| Crystal | Symmetry | Theory | Result |
|---|---|---|---|
| Sc4Ir3Pd | P4/mmm | r2SCAN | mean Bader basin volume (Sc) 9.8 Å³; mean Bader basin volume (Ir) 24.2 Å³; mean Bader basin volume (Pd) 23.4 Å³ |
| Ca2AgAu | Pmc21 | r2SCAN | mean Bader basin volume (Ca) 15.4 Å³; mean Bader basin volume (Ag) 34.6 Å³; mean Bader basin volume (Au) 37.8 Å³ |
| samarium(III) formate (Sm(HCO$_2$)$_3$) | R3m | r2SCAN | mean Bader basin volume (Sm) 15.1 Å³; mean Bader basin volume (H) 4.5 Å³; mean Bader basin volume (C) 5.8 Å³; mean Bader basin volume (O) 13.7 Å³ |
| LaAuSn | F-43m | r2SCAN | mean Bader basin volume (La) 23.2 Å³; mean Bader basin volume (Au) 28.9 Å³; mean Bader basin volume (Sn) 32.4 Å³ |
| Y$_2$CoGa | P2$_1$/m | r2SCAN | mean Bader basin volume (Y) 17.9 Å³; mean Bader basin volume (Co) 25.1 Å³; mean Bader basin volume (Ga) 28.3 Å³ |
| breyite (calcium metasilicate) | - | r2SCAN | mean Bader basin volume (Ca) 12.2 Å³; mean Bader basin volume (Si) 2.8 Å³; mean Bader basin volume (O) 15.9 Å³ |
| LaYAu$_2$Bi$_4$ | P4mm | r²SCAN+rVV10 | mean Bader basin volume (La) 22.9 Å³; mean Bader basin volume (Y) 16.8 Å³; mean Bader basin volume (Au) 23.9 Å³; mean Bader basin volume (Bi) 31.4 Å³ |
| ScZr$_2$Ni$_4$Si$_4$ | Immm | r2SCAN | mean Bader basin volume (Sc) 10.9 Å³; mean Bader basin volume (Zr) 12.9 Å³; mean Bader basin volume (Ni) 13.3 Å³; mean Bader basin volume (Si) 16.6 Å³ |
| Fr$_2$RbBiBr$_6$ | P2$_1$/c | r²SCAN+rVV10 | mean Bader basin volume (Fr) 45.7 Å³; mean Bader basin volume (Rb) 27.8 Å³; mean Bader basin volume (Bi) 21.7 Å³; mean Bader basin volume (Br) 44.1 Å³ |
| CuWO4 | P21/c | r²SCAN+U | mean Bader basin volume (Cu) 9.4 Å³; mean Bader basin volume (W) 8.6 Å³; mean Bader basin volume (O) 12.0 Å³ |
| Mg$_2$ZrNi | P4mm | r2SCAN | mean Bader basin volume (Mg) 12.0 Å³; mean Bader basin volume (Zr) 25.5 Å³; mean Bader basin volume (Ni) 26.0 Å³ |
| C$_{12}$H$_{14}$CdCl$_4$N$_2$ | P2$_1$/c | r²SCAN+rVV10 | mean Bader basin volume (N) 13.2 Å³; mean Bader basin volume (H) 4.7 Å³; mean Bader basin volume (Cd) 15.5 Å³; mean Bader basin volume (C) 11.0 Å³; mean Bader basin volume (Cl) 30.9 Å³ |